DFT results

| Crystal | Case | Method | Remark | Result |
|---|---|---|---|---|
| Hf(NMe2)4 adsorbed on W(110), with half a layer of O in threefold hollows (2×1) | coverage 0.88 per nm², intact | vdW-DF2 | partly dissociated, with a bond stretched by over 18%; at best metastable, as a reacted form is lower in r2SCAN+rVV10 | minimum Hf-O distance between adsorbate Hf and surface O 2.28 Å |
| adsorption system of HfI$_{4}$ on hydroxylated Al$_{2}$O$_{3}$(0001) (α phase), 15.3 bridging OH nm^-2 | coverage 0.73 per nm², intact | r2SCAN+rVV10 | - | minimum Hf-O distance between adsorbate Hf and surface O 2.21 Å; min. d(H···I), H-bond with surface O-H as the donor 2.42 Å; largest adsorption-induced change in Hf-I bond length 0.301 Å |
| Hf(OtBu)4 adsorbed on Mo(110), with half a layer of O in threefold hollows (2×1) | coverage 0.55 per nm², intact | rev-vdW-DF2 | at best metastable, as a reacted form is lower in r2SCAN+rVV10 | minimum Hf-O distance between adsorbate Hf and surface O 2.11 Å |
| Hf(NEtMe)4 adsorbed on amorphous SiO2 with 4.1 OH per nm² | coverage 0.69 per nm², intact | r2SCAN+rVV10 | one small patch, and a learned potential made the glass; the surface is metastable, as it has a lower form; at best metastable, as a reacted form is lower in r2SCAN+rVV10 | minimum Hf-O distance between adsorbate Hf and surface O 2.25 Å; minimum N-Si distance between adsorbate N and surface Si 1.86 Å; largest adsorption-induced change in Hf-N bond length 0.264 Å; largest adsorption-induced change in C-N bond length 0.053 Å; largest adsorption-induced change in C-H bond length -0.012 Å |
| HfI$_{4}$ on the bare RuO$_{2}$(110) surface | coverage 0.85 per nm², intact | vdW-DF2 | at best metastable, as a reacted form is lower in r2SCAN+rVV10 | minimum Hf-O distance between adsorbate Hf and surface O 2.08 Å |
| Hf(NEt2)4 adsorbed on Ru(0001), with a quarter layer of O in hcp hollows (2×2) | coverage 0.57 per nm², intact | vdW-DF2 | - | minimum Hf-O distance between adsorbate Hf and surface O 2.44 Å |
| Hf(OiPr)4 adsorbed on 4H-SiC(0001), with one OH on each top Si atom | coverage 0.56 per nm², intact | r2SCAN+rVV10 | an idealized termination | minimum Hf-O distance between adsorbate Hf and surface O 2.42 Å; smallest H-acceptor separation among surface-donated O-H···O hydrogen bonds 1.48 Å; largest adsorption-induced change in Hf-O bond length 0.148 Å; largest adsorption-induced change in C-O bond length 0.028 Å |